Relaxed structures from a DFT study of the reaction O-H* + O-InCl2* → (O)2InCl* + HCl (later ligand exchange; following O-H* + InCl3 → O-InCl2* + HCl; the grafted In is bonded to one O and one OH of the surface) on amorphous SiO2 with 4.1 OH per nm²

They can include metastable forms, forms that only their symmetry keeps from distorting, and reference structures, such as a clean host or a free molecule. Many lattices were held, and may come from another functional. Learned potentials proposed many of the starting structures, and made any amorphous part.

A slab (2 Cl, 11 H, 1 In, 60 O and 29 Si atoms), relaxed in r2SCAN+rVV10 with the first 34 atoms held:
103
Lattice="12.0481 0 0 -0.1842 12.0409 0 0 0 25" pbc="T T F"
H 6.495 8.504 6
H 1.397 2.37 6.221
H 5.891 4.253 6.189
H 11.44 11.547 6.235
O 0.269 11.591 6.618
O 0.771 2.226 6.933
O 8.161 3.645 7.092
H 10.633 4.226 7.212
Si 6.606 3.958 7.436
Si 6.571 8.685 7.449
Si 0.771 0.764 7.654
O 7.192 10.182 7.744
H 2.94 4.14 7.884
Si 9.444 3.98 8.027
O 5.941 2.668 8.148
O 7.549 7.546 8.092
O 5.076 8.57 8.086
O 2.237 0.405 8.21
O 6.488 5.182 8.481
O 9.145 0.083 8.704
O 11.695 0.874 8.784
O 9.067 5.368 8.81
O 3.884 10.753 8.875
O 9.703 2.679 8.951
Si 7.654 6.183 8.968
Si 7.948 10.878 9.001
Si 3.326 0.06 9.347
Si 10.2 1.178 9.301
Si 4.285 9.267 9.312
O 8.806 9.659 9.647
O 2.968 8.441 9.835
O 6.863 11.426 10.101
O 5.329 9.28 10.562
O 2.308 11.819 10.685
Si 3.009 4.299 9.33
O 3.003 5.895 9.461
O 4.473 1.164 9.66
Si 5.358 2.519 9.664
O 4.382 3.752 9.988
O 1.805 3.591 10.154
O 7.33 6.41 10.542
Si 2.842 7.022 10.578
O 6.53 2.627 10.798
O 10.337 1.088 10.904
Si 9.203 9.477 11.215
O 1.401 6.792 11.286
O 10.688 10.004 11.489
O 11.736 3.265 11.554
O 4.133 7.027 11.577
Si 1.306 3.317 11.676
O 9.002 7.965 11.723
Si 7.105 11.487 11.702
O 9.048 3.182 11.757
Si 10.458 2.357 11.916
Si 4.956 8.401 11.911
Si 7.616 2.445 11.985
Si 7.657 7.085 11.967
Si 2.015 0.29 12.143
O 7.941 0.866 12.069
O 8.185 10.368 12.104
O 1.969 1.924 12.219
O 0.33 11.811 12.367
O 6.406 7.994 12.488
O 1.696 4.582 12.643
O 5.855 11.303 12.71
Si 1.172 6.13 12.761
Si 11.436 10.586 12.8
O 3.969 9.259 12.852
O 7.946 6.054 13.185
O 0.257 9.338 13.335
O 2.771 11.628 13.266
O 10.699 1.829 13.412
O 11.71 6.155 13.362
O 7.144 2.802 13.504
O 1.965 7.187 13.72
O 10.359 11.228 13.858
Si 3.366 10.279 13.959
Si 1.168 8.47 14.369
Si 5.948 11.27 14.358
Si 10.328 0.685 14.492
H 8.032 10.435 14.482
Si 8.24 6.511 14.727
Si 7.394 1.842 14.802
O 9.723 7.148 14.815
O 6.228 0.743 14.896
O 8.772 0.989 14.868
Si 11.244 6.568 14.894
O 2.284 9.511 14.888
O 7.152 10.291 14.854
O 4.578 10.681 14.938
H 7.068 8.417 15.157
O 7.122 7.466 15.35
O 0.137 7.808 15.419
H 7.725 4.384 15.709
O 8.333 5.174 15.7
O 11.267 0.747 15.792
O 11.336 5.315 15.877
O 7.278 2.874 16.062
H 11.075 1.41 16.469
H 7.765 2.618 16.864
In 9.916 5.022 17.258
Cl 9.779 2.763 17.954
Cl 9.384 6.613 18.836

A slab (2 Cl, 11 H, 1 In, 60 O and 29 Si atoms), relaxed in r2SCAN+rVV10 with the first 34 atoms held:
103
Lattice="12.0481 0 0 -0.1842 12.0409 0 0 0 25" pbc="T T F"
H 6.495 8.504 6
H 1.397 2.37 6.221
H 5.891 4.253 6.189
H 11.44 11.547 6.235
O 0.269 11.591 6.618
O 0.771 2.226 6.933
O 8.161 3.645 7.092
H 10.633 4.226 7.212
Si 6.606 3.958 7.436
Si 6.571 8.685 7.449
Si 0.771 0.764 7.654
O 7.192 10.182 7.744
H 2.94 4.14 7.884
Si 9.444 3.98 8.027
O 5.941 2.668 8.148
O 7.549 7.546 8.092
O 5.076 8.57 8.086
O 2.237 0.405 8.21
O 6.488 5.182 8.481
O 9.145 0.083 8.704
O 11.695 0.874 8.784
O 9.067 5.368 8.81
O 3.884 10.753 8.875
O 9.703 2.679 8.951
Si 7.654 6.183 8.968
Si 7.948 10.878 9.001
Si 3.326 0.06 9.347
Si 10.2 1.178 9.301
Si 4.285 9.267 9.312
O 8.806 9.659 9.647
O 2.968 8.441 9.835
O 6.863 11.426 10.101
O 5.329 9.28 10.562
O 2.308 11.819 10.685
Si 3.016 4.289 9.328
O 3.018 5.887 9.446
O 4.476 1.161 9.661
Si 5.368 2.515 9.67
O 4.385 3.746 9.992
O 1.808 3.58 10.148
O 7.322 6.422 10.537
Si 2.853 7.014 10.559
O 6.541 2.624 10.8
O 10.356 1.099 10.904
Si 9.187 9.466 11.22
O 1.407 6.77 11.257
O 10.671 9.988 11.502
O 11.742 3.275 11.572
O 4.133 7.022 11.569
Si 1.312 3.303 11.67
O 8.986 7.961 11.734
Si 7.106 11.513 11.693
O 9.055 3.184 11.783
Si 10.462 2.358 11.932
Si 4.957 8.394 11.908
O 7.974 0.871 12.034
Si 7.616 2.449 12.008
Si 7.644 7.072 11.979
Si 2.006 0.273 12.143
O 8.151 10.355 12.117
O 1.953 1.905 12.221
O 0.335 11.764 12.379
O 6.399 7.995 12.496
O 1.741 4.564 12.631
Si 1.21 6.109 12.731
O 5.84 11.364 12.693
O 3.968 9.258 12.842
Si 11.409 10.569 12.821
O 7.922 6.024 13.168
O 2.769 11.62 13.266
O 10.722 1.822 13.425
O 11.758 6.091 13.351
O 0.198 9.304 13.392
O 7.11 2.78 13.506
O 1.986 7.188 13.68
O 10.316 11.225 13.841
Si 3.359 10.267 13.952
H 7.854 10.285 14.058
Si 5.892 11.359 14.333
Si 1.174 8.442 14.366
Si 10.265 0.685 14.482
Si 8.291 6.375 14.728
O 9.759 7.101 14.731
O 8.706 0.968 14.792
Si 11.254 6.548 14.848
O 7.172 10.382 14.752
O 6.175 0.78 14.939
Si 7.357 1.891 14.874
O 2.279 9.494 14.88
O 4.571 10.684 14.925
O 7.23 7.351 15.397
O 0.201 7.701 15.433
O 8.475 4.971 15.541
O 11.192 0.873 15.79
H 9.387 4.809 15.843
O 11.181 5.264 15.851
H 7.581 3.694 16.096
H 11.962 4.756 16.084
O 7.247 2.777 16.189
H 11.079 0.229 16.497
In 7.515 9.014 16.485
Cl 9.703 9.726 16.941
Cl 5.843 9.578 17.966

A slab (2 Cl, 11 H, 1 In, 60 O and 29 Si atoms), relaxed in r2SCAN+rVV10 with the first 34 atoms held:
103
Lattice="12.0481 0 0 -0.1842 12.0409 0 0 0 25" pbc="T T F"
H 6.495 8.504 6
H 1.397 2.37 6.221
H 5.891 4.253 6.189
H 11.44 11.547 6.236
O 0.269 11.59 6.618
O 0.771 2.226 6.933
O 8.161 3.645 7.092
H 10.634 4.226 7.212
Si 6.606 3.958 7.436
Si 6.571 8.685 7.449
Si 0.771 0.764 7.654
O 7.192 10.182 7.744
H 2.94 4.14 7.884
Si 9.444 3.98 8.027
O 5.941 2.668 8.148
O 7.549 7.546 8.092
O 5.076 8.57 8.086
O 2.237 0.405 8.21
O 6.488 5.182 8.481
O 9.145 0.083 8.704
O 11.695 0.874 8.784
O 9.067 5.368 8.81
O 3.884 10.753 8.875
O 9.703 2.679 8.951
Si 7.654 6.183 8.968
Si 7.948 10.878 9
Si 3.326 0.06 9.346
Si 10.2 1.178 9.301
Si 4.285 9.267 9.312
O 8.806 9.659 9.647
O 2.968 8.441 9.835
O 6.863 11.426 10.101
O 5.329 9.28 10.562
O 2.308 11.819 10.685
Si 3.009 4.299 9.33
O 3.003 5.895 9.46
O 4.473 1.164 9.66
Si 5.358 2.519 9.664
O 4.382 3.753 9.988
O 1.805 3.59 10.154
O 7.33 6.411 10.541
Si 2.842 7.021 10.578
O 6.529 2.628 10.8
O 10.337 1.088 10.904
Si 9.203 9.476 11.215
O 1.402 6.791 11.286
O 10.687 10.003 11.49
O 11.736 3.263 11.554
O 4.133 7.026 11.576
Si 1.305 3.316 11.676
O 9.001 7.964 11.723
Si 7.106 11.487 11.702
O 9.049 3.182 11.757
Si 10.457 2.356 11.917
Si 4.956 8.4 11.911
Si 7.615 2.445 11.986
Si 7.657 7.084 11.967
Si 2.014 0.29 12.142
O 7.941 0.866 12.067
O 8.185 10.368 12.104
O 1.969 1.924 12.219
O 0.328 11.813 12.365
O 6.406 7.994 12.488
O 1.694 4.58 12.643
O 5.855 11.303 12.71
Si 1.17 6.127 12.761
Si 11.437 10.586 12.8
O 3.969 9.258 12.851
O 7.944 6.053 13.185
O 0.262 9.339 13.331
O 2.769 11.626 13.265
O 10.698 1.829 13.413
O 11.708 6.154 13.36
O 7.145 2.802 13.505
O 1.964 7.183 13.722
O 10.362 11.226 13.861
Si 3.365 10.277 13.957
Si 1.169 8.468 14.367
Si 5.947 11.27 14.358
Si 10.329 0.684 14.492
H 8.032 10.438 14.497
Si 8.236 6.511 14.727
Si 7.394 1.841 14.803
O 9.719 7.147 14.815
O 6.228 0.743 14.895
O 8.771 0.986 14.867
Si 11.241 6.569 14.891
O 2.287 9.505 14.888
O 7.148 10.29 14.858
O 4.576 10.681 14.936
H 7.064 8.419 15.15
O 7.119 7.469 15.348
O 0.132 7.811 15.416
H 7.722 4.384 15.711
O 8.327 5.177 15.703
O 11.268 0.749 15.793
O 11.335 5.316 15.874
O 7.278 2.873 16.062
H 11.081 1.423 16.459
H 7.766 2.62 16.864
In 9.915 5.023 17.256
Cl 9.777 2.76 17.941
Cl 9.392 6.591 18.858

A slab (2 Cl, 11 H, 1 In, 60 O and 29 Si atoms), relaxed in r2SCAN+rVV10 with the first 34 atoms held:
103
Lattice="12.0481 0 0 -0.1842 12.0409 0 0 0 25" pbc="T T F"
H 6.495 8.504 6
H 1.397 2.37 6.221
H 5.891 4.253 6.189
H 11.44 11.547 6.236
O 0.269 11.59 6.618
O 0.771 2.226 6.933
O 8.161 3.645 7.092
H 10.634 4.226 7.212
Si 6.606 3.958 7.436
Si 6.571 8.685 7.449
Si 0.771 0.764 7.654
O 7.192 10.182 7.744
H 2.94 4.14 7.884
Si 9.444 3.98 8.027
O 5.941 2.668 8.148
O 7.549 7.546 8.092
O 5.076 8.57 8.086
O 2.237 0.405 8.21
O 6.488 5.182 8.481
O 9.145 0.083 8.704
O 11.695 0.874 8.784
O 9.067 5.368 8.81
O 3.884 10.753 8.875
O 9.703 2.679 8.951
Si 7.654 6.183 8.968
Si 7.948 10.878 9
Si 3.326 0.06 9.346
Si 10.2 1.178 9.301
Si 4.285 9.267 9.312
O 8.806 9.659 9.647
O 2.968 8.441 9.835
O 6.863 11.426 10.101
O 5.329 9.28 10.562
O 2.308 11.819 10.685
Si 3.014 4.29 9.333
O 3.004 5.886 9.481
O 4.475 1.164 9.664
Si 5.37 2.517 9.673
O 4.39 3.751 9.99
O 1.816 3.562 10.153
O 7.307 6.403 10.536
Si 2.841 7.024 10.586
O 6.535 2.641 10.817
O 10.375 1.083 10.899
Si 9.201 9.468 11.211
O 1.402 6.79 11.297
O 10.714 9.919 11.466
O 11.744 3.263 11.57
O 4.12 7.049 11.599
Si 1.311 3.292 11.674
O 8.994 7.951 11.698
Si 7.125 11.505 11.712
O 9.081 3.189 11.763
Si 10.474 2.34 11.92
Si 7.638 7.101 11.944
Si 4.953 8.419 11.919
O 8.018 0.874 11.975
Si 7.647 2.438 11.986
Si 2.002 0.262 12.141
O 8.187 10.362 12.1
O 1.944 1.893 12.233
O 0.335 11.732 12.329
O 6.407 8.023 12.473
O 1.713 4.555 12.636
Si 1.173 6.094 12.756
Si 11.484 10.479 12.77
O 5.9 11.439 12.779
O 4.016 9.29 12.893
O 7.903 6.108 13.194
O 11.702 6.12 13.334
O 0.295 9.238 13.338
O 2.731 11.604 13.282
O 10.722 1.781 13.414
O 7.227 2.741 13.524
O 1.992 7.109 13.741
O 10.426 11.108 13.833
Si 3.363 10.285 13.993
Si 10.384 0.562 14.433
Si 1.189 8.379 14.397
Si 5.934 11.423 14.437
O 8.797 0.736 14.722
Si 8.184 6.698 14.693
O 9.71 7.202 14.772
Si 7.591 1.844 14.867
Si 11.175 6.495 14.857
O 2.305 9.443 14.905
O 7.101 10.401 14.949
H 7.998 10.753 14.877
O 4.543 10.81 14.957
O 6.302 0.866 15.057
H 7.116 8.704 15.073
O 7.136 7.744 15.269
O 0.15 7.662 15.429
H 7.374 4.707 15.506
O 11.316 0.629 15.737
O 8.044 5.387 15.701
O 11.074 5.172 15.75
O 7.963 2.849 16.047
H 11.183 1.245 16.472
In 9.594 4.026 16.511
Cl 10.731 2.683 18.108
Cl 8.986 5.609 18.717
H 9.841 4.891 19.364

A slab (1 Cl, 10 H, 1 In, 60 O and 29 Si atoms), relaxed in r2SCAN+rVV10 with the first 34 atoms held:
101
Lattice="12.0481 0 0 -0.1842 12.0409 0 0 0 25" pbc="T T F"
H 6.495 8.504 6
H 1.397 2.37 6.221
H 5.891 4.253 6.189
H 11.44 11.547 6.236
O 0.269 11.59 6.618
O 0.771 2.226 6.933
O 8.161 3.645 7.092
H 10.634 4.226 7.212
Si 6.606 3.958 7.436
Si 6.571 8.685 7.449
Si 0.771 0.764 7.654
O 7.192 10.182 7.744
H 2.94 4.14 7.884
Si 9.444 3.98 8.027
O 5.941 2.668 8.148
O 7.549 7.546 8.092
O 5.076 8.57 8.086
O 2.237 0.405 8.21
O 6.488 5.182 8.481
O 9.145 0.083 8.704
O 11.695 0.874 8.784
O 9.067 5.368 8.81
O 3.884 10.753 8.875
O 9.703 2.679 8.951
Si 7.654 6.183 8.968
Si 7.948 10.878 9
Si 3.326 0.06 9.346
Si 10.2 1.178 9.301
Si 4.285 9.267 9.312
O 8.806 9.659 9.647
O 2.968 8.441 9.835
O 6.863 11.426 10.101
O 5.329 9.28 10.562
O 2.308 11.819 10.685
Si 3.002 4.301 9.318
O 3.013 5.897 9.427
O 4.466 1.164 9.653
Si 5.341 2.522 9.654
O 4.366 3.753 9.985
O 1.789 3.59 10.124
O 7.337 6.437 10.533
Si 2.848 7.013 10.553
O 6.501 2.627 10.784
O 10.324 1.114 10.903
O 1.393 6.771 11.228
Si 9.178 9.51 11.24
O 11.713 3.303 11.506
Si 1.287 3.318 11.644
O 4.136 7.009 11.555
O 10.609 10.117 11.626
O 8.982 3.221 11.709
O 9.012 7.989 11.733
Si 7.068 11.499 11.707
Si 10.407 2.425 11.859
Si 4.968 8.375 11.906
Si 7.571 2.452 11.976
Si 7.69 7.075 11.968
Si 2.007 0.286 12.142
O 7.917 0.877 12.055
O 8.119 10.36 12.122
O 1.943 1.924 12.196
O 0.328 11.818 12.409
O 6.404 7.931 12.518
O 1.708 4.577 12.607
Si 1.167 6.123 12.706
O 5.813 11.316 12.709
O 3.972 9.227 12.846
Si 11.381 10.678 12.94
O 8.054 5.976 13.092
O 11.714 6.111 13.317
O 2.764 11.604 13.254
O 10.601 1.96 13.37
O 7.038 2.796 13.476
O 0.107 9.373 13.496
O 1.927 7.224 13.643
Si 3.343 10.242 13.945
O 10.434 11.426 14.066
Si 1.111 8.445 14.385
Si 5.903 11.25 14.361
H 7.991 10.436 14.501
Si 10.264 0.92 14.561
Si 8.445 6.001 14.67
O 8.651 1.044 14.823
Si 7.244 1.842 14.786
O 6.101 0.732 14.893
Si 11.354 6.377 14.916
O 9.797 6.839 14.911
O 2.249 9.481 14.868
O 7.114 10.318 14.882
O 4.542 10.63 14.939
O 8.803 4.471 15.193
H 6.822 7.366 15.427
O 0.177 7.662 15.451
H 8.009 3.997 15.595
O 7.215 6.502 15.579
O 11.016 1.525 15.837
O 11.664 5.066 15.772
O 7.075 2.873 16.048
In 10.568 3.473 16.273
H 7.344 2.608 16.939
Cl 9.419 3.366 18.311

A slab (1 Cl, 10 H, 1 In, 60 O and 29 Si atoms), relaxed in r2SCAN+rVV10 with the first 34 atoms held:
101
Lattice="12.0481 0 0 -0.1842 12.0409 0 0 0 25" pbc="T T F"
H 6.495 8.504 6
H 1.397 2.37 6.221
H 5.891 4.253 6.189
H 11.44 11.547 6.236
O 0.269 11.59 6.618
O 0.771 2.226 6.933
O 8.161 3.645 7.092
H 10.634 4.226 7.212
Si 6.606 3.958 7.436
Si 6.571 8.685 7.449
Si 0.771 0.764 7.654
O 7.192 10.182 7.744
H 2.94 4.14 7.884
Si 9.444 3.98 8.027
O 5.941 2.668 8.148
O 7.549 7.546 8.092
O 5.076 8.57 8.086
O 2.237 0.405 8.21
O 6.488 5.182 8.481
O 9.145 0.083 8.704
O 11.695 0.874 8.784
O 9.067 5.368 8.81
O 3.884 10.753 8.875
O 9.703 2.679 8.951
Si 7.654 6.183 8.968
Si 7.948 10.878 9
Si 3.326 0.06 9.346
Si 10.2 1.178 9.301
Si 4.285 9.267 9.312
O 8.806 9.659 9.647
O 2.968 8.441 9.835
O 6.863 11.426 10.101
O 5.329 9.28 10.562
O 2.308 11.819 10.685
Si 3.017 4.3 9.323
O 3.025 5.896 9.451
O 4.467 1.163 9.654
Si 5.353 2.514 9.656
O 4.381 3.749 9.991
O 1.804 3.59 10.131
O 7.324 6.452 10.523
Si 2.853 7.019 10.568
O 6.53 2.601 10.768
O 10.345 1.12 10.901
Si 9.157 9.487 11.236
O 1.402 6.784 11.252
O 11.722 3.324 11.512
Si 1.296 3.327 11.649
O 4.133 7.028 11.579
O 10.603 10.083 11.577
O 9.005 3.207 11.732
Si 7.07 11.516 11.708
O 9.003 7.974 11.753
Si 10.432 2.428 11.862
Si 4.979 8.387 11.92
Si 7.584 2.444 11.982
Si 7.684 7.047 11.976
Si 1.993 0.289 12.133
O 7.969 0.871 12.052
O 8.097 10.341 12.122
O 1.933 1.925 12.203
O 0.302 11.827 12.367
O 6.411 7.921 12.529
O 1.712 4.581 12.619
Si 1.167 6.124 12.724
O 5.808 11.389 12.708
O 4.009 9.251 12.879
Si 11.395 10.644 12.868
O 8.028 5.898 13.039
O 11.707 6.127 13.313
O 2.724 11.601 13.256
O 10.71 1.899 13.356
O 7.008 2.804 13.447
O 0.173 9.377 13.416
O 1.93 7.205 13.685
Si 3.354 10.271 13.961
O 10.398 11.346 13.994
H 7.76 10.139 14.149
Si 10.206 0.827 14.427
Si 1.117 8.456 14.375
Si 5.909 11.353 14.369
Si 8.597 5.57 14.527
O 9.222 4.097 14.662
O 8.685 1.115 14.828
Si 7.277 1.976 14.843
O 7.144 10.422 14.835
O 6.163 0.811 14.934
Si 11.337 6.389 14.914
O 9.732 6.677 14.931
O 2.261 9.484 14.876
O 4.53 10.746 14.941
O 0.093 7.74 15.407
O 7.357 5.622 15.599
H 6.773 6.384 15.63
O 11.101 1.387 15.737
O 11.776 5.134 15.81
H 7.086 3.85 16.057
O 7.149 2.885 16.155
In 10.509 3.608 16.159
H 10.961 0.985 16.608
Cl 10.18 2.898 18.337

A slab (1 Cl, 10 H, 1 In, 60 O and 29 Si atoms), relaxed in r2SCAN+rVV10 with the first 34 atoms held:
101
Lattice="12.0481 0 0 -0.1842 12.0409 0 0 0 25" pbc="T T F"
H 6.495 8.504 6
H 1.397 2.37 6.221
H 5.891 4.253 6.189
H 11.44 11.547 6.236
O 0.269 11.59 6.618
O 0.771 2.226 6.933
O 8.161 3.645 7.092
H 10.634 4.226 7.212
Si 6.606 3.958 7.436
Si 6.571 8.685 7.449
Si 0.771 0.764 7.654
O 7.192 10.182 7.744
H 2.94 4.14 7.884
Si 9.444 3.98 8.027
O 5.941 2.668 8.148
O 7.549 7.546 8.092
O 5.076 8.57 8.086
O 2.237 0.405 8.21
O 6.488 5.182 8.481
O 9.145 0.083 8.704
O 11.695 0.874 8.784
O 9.067 5.368 8.81
O 3.884 10.753 8.875
O 9.703 2.679 8.951
Si 7.654 6.183 8.968
Si 7.948 10.878 9
Si 3.326 0.06 9.346
Si 10.2 1.178 9.301
Si 4.285 9.267 9.312
O 8.806 9.659 9.647
O 2.968 8.441 9.835
O 6.863 11.426 10.101
O 5.329 9.28 10.562
O 2.308 11.819 10.685
Si 3.005 4.294 9.324
O 3.014 5.89 9.453
O 4.472 1.165 9.663
Si 5.354 2.525 9.662
O 4.372 3.751 9.987
O 1.801 3.564 10.131
O 7.323 6.402 10.542
Si 2.847 7.018 10.566
O 6.52 2.676 10.789
O 10.378 1.112 10.899
O 1.398 6.778 11.249
Si 9.165 9.486 11.236
O 11.734 3.303 11.545
O 4.121 7.038 11.584
O 10.637 10.002 11.597
Si 1.305 3.301 11.654
O 8.98 7.966 11.718
Si 7.1 11.529 11.71
O 9.048 3.226 11.75
O 8.007 0.899 11.897
Si 10.452 2.398 11.883
Si 4.954 8.405 11.915
Si 7.619 2.455 11.954
Si 7.644 7.08 11.967
Si 1.993 0.264 12.136
O 8.138 10.372 12.122
O 1.925 1.896 12.217
O 0.323 11.744 12.33
O 6.398 7.993 12.487
O 1.729 4.558 12.61
Si 1.178 6.095 12.712
O 5.879 11.478 12.78
O 4.012 9.283 12.882
Si 11.476 10.53 12.87
O 7.927 6.073 13.202
O 11.706 6.122 13.268
O 2.705 11.588 13.282
O 10.69 1.857 13.386
O 0.244 9.253 13.408
O 7.141 2.714 13.481
O 1.993 7.123 13.683
Si 3.341 10.262 13.986
O 10.581 11.237 14.059
Si 10.274 0.702 14.421
Si 1.177 8.347 14.401
Si 5.897 11.397 14.439
O 8.668 0.65 14.509
Si 8.236 6.582 14.732
H 7.942 10.62 14.741
Si 7.517 1.8 14.803
Si 11.209 6.401 14.824
O 9.752 7.123 14.785
O 2.289 9.419 14.902
O 7.039 10.334 14.928
O 4.506 10.789 14.958
O 6.236 0.839 15.074
H 7.08 8.543 15.093
O 7.164 7.6 15.325
O 0.18 7.566 15.422
O 11.164 5.013 15.611
H 7.489 4.615 15.671
O 8.213 5.261 15.726
O 10.866 1.362 15.81
O 8.026 2.735 15.975
In 9.8 3.731 16.374
H 10.791 0.911 16.659
Cl 10.297 3.2 18.578
